Calculated properties

r2SCAN predicts that tetragonal Ba2Fe2OS2F2 (#139) has a quadrupole coupling size (S) of 4.57 MHz, a highest NQR line (S) of 2.29 MHz, a field gradient Vzz (F) of 1.46 ×10²¹ V/m² and a field gradient's asymmetry (F) of 0.00.
r2SCAN gives tetragonal PtCrGeO6 (#102) a quadrupole coupling size (Ge) of 12.0 MHz and a highest NQR line (Ge) of 1.85 MHz.
r²SCAN+rVV10 predicts that NaYZnCl6 (P-31c) has a quadrupole coupling size (Cl) of 13.3 MHz and a highest NQR line (Cl) of 7.22 MHz.
r2SCAN predicts that tetragonal LaCuAs2 (#139) has a quadrupole coupling size (Cu) of 4.88 MHz and a highest NQR line (Cu) of 2.44 MHz.
r2SCAN predicts that monoclinic Pd2Pt4Cu (#12) has a quadrupole coupling size (Cu) of 4.10 MHz and a highest NQR line (Cu) of 2.09 MHz.
r2SCAN predicts that tetragonal V2PtGe (#123) has a quadrupole coupling size (Ge) of 27.3 MHz and a highest NQR line (Ge) of 4.55 MHz.
r2SCAN gives orthorhombic CsNa2CuO2 (#58) a quadrupole coupling size (Na) of 7.61 MHz, a highest NQR line (Na) of 3.85 MHz, a field gradient Vzz (Cu) of -10.9 ×10²¹ V/m², a field gradient's asymmetry (Cu) of 0.10, a quadrupole coupling size (Cu) of 57.8 MHz and a highest NQR line (Cu) of 28.9 MHz.
r²SCAN+rVV10 predicts that orthorhombic Cs2RbSnSb2 (#72) has a quadrupole coupling size (Sb) of 387 MHz and a highest NQR line (Sb) of 110 MHz.
r2SCAN predicts that tetragonal Sr2Ir4Sn3Ge (#115) has a quadrupole coupling size (Ge) of 23.7 MHz and a highest NQR line (Ge) of 3.95 MHz.
r²SCAN+U gives cubic Rb2CuFeCl6 (#225) a quadrupole coupling size (Cu) of 6.64 MHz, a highest NQR line (Cu) of 3.32 MHz, a field gradient Vzz (Fe) of 0.043 ×10²¹ V/m², a field gradient's asymmetry (Fe) of 0.00, a field gradient Vzz (Cl) of 16.2 ×10²¹ V/m² and a field gradient's asymmetry (Cl) of 0.00.
r2SCAN gives tetragonal CoCuZnGa (#99) a quadrupole coupling size (Cu) of 13.0 MHz, a highest NQR line (Cu) of 6.64 MHz, a field gradient Vzz (Zn) of 1.12 ×10²¹ V/m², a field gradient's asymmetry (Zn) of 0.65, a quadrupole coupling size (Zn) of 3.30 MHz and a highest NQR line (Zn) of 0.925 MHz.
r2SCAN predicts that cubic Zr3Ni6Si2 (#229) has a quadrupole coupling size (Ni) of 5.22 MHz, a highest NQR line (Ni) of 2.82 MHz, a field gradient Vzz (Si) of 1.87 ×10²¹ V/m² and a field gradient's asymmetry (Si) of 0.00.
r2SCAN gives cubic Ag6InO8Cl (#225) a quadrupole coupling size (O) of 4.91 MHz and a highest NQR line (O) of 1.47 MHz.
r²SCAN+rVV10 gives SiS2-type beryllium diiodide a quadrupole coupling size (I) of 588 MHz and a highest NQR line (I) of 176 MHz.
r2SCAN predicts that tetragonal MgRu2Si2 (#127) has a quadrupole coupling size (Ru) of 57.9 MHz, a highest NQR line (Ru) of 16.6 MHz, a field gradient Vzz (Si) of -2.18 ×10²¹ V/m² and a field gradient's asymmetry (Si) of 0.89.
r2SCAN gives tetragonal VCoPd6 (#123) a quadrupole coupling size (Co) of 47.9 MHz and a highest NQR line (Co) of 10.3 MHz.
r²SCAN+rVV10 predicts that orthorhombic Cs2TiS3 (#63) has a quadrupole coupling size (Ti) of 7.55 MHz and a highest NQR line (Ti) of 1.46 MHz.
r2SCAN predicts that hexagonal MgNi3Ga2 (#194) has a quadrupole coupling size (Ga) of 29.1 MHz and a highest NQR line (Ga) of 14.5 MHz.
r2SCAN predicts that hexagonal Ti6NiS2 (#189) has a quadrupole coupling size (S) of 2.26 MHz and a highest NQR line (S) of 1.13 MHz.
r²SCAN+rVV10 gives Hg(NH2)Cl (Pmma) a quadrupole coupling size (H) of 0.214 MHz, a highest NQR line (H) of 0.163 MHz, a field gradient Vzz (Cl) of 1.22 ×10²¹ V/m², a field gradient's asymmetry (Cl) of 0.10, a quadrupole coupling size (Cl) of 2.41 MHz and a highest NQR line (Cl) of 1.21 MHz.
r2SCAN gives monoclinic BaRuV2O8 (#12) a quadrupole coupling size (Ru) of 182 MHz, a highest NQR line (Ru) of 54.1 MHz, a field gradient Vzz (V) of 1.41 ×10²¹ V/m², a field gradient's asymmetry (V) of 0.11, a quadrupole coupling size (V) of 1.78 MHz and a highest NQR line (V) of 0.380 MHz.
r2SCAN predicts that CaAuGa2Al (Imm2) has a quadrupole coupling size (Al) of 5.71 MHz and a highest NQR line (Al) of 1.70 MHz.
r²SCAN+U gives tetragonal BaLa2Cr2O7 (#139) a quadrupole coupling size (La) of 66.1 MHz, a highest NQR line (La) of 14.2 MHz, a field gradient Vzz (Cr) of 1.80 ×10²¹ V/m², a field gradient's asymmetry (Cr) of 0.00, a quadrupole coupling size (Cr) of 6.53 MHz and a highest NQR line (Cr) of 3.26 MHz.
r2SCAN gives tetragonal Th2BeC2 (#139) a quadrupole coupling size (Be) of 1.37 MHz, a highest NQR line (Be) of 0.684 MHz, a field gradient Vzz (C) of 0.09 ×10²¹ V/m² and a field gradient's asymmetry (C) of 0.00.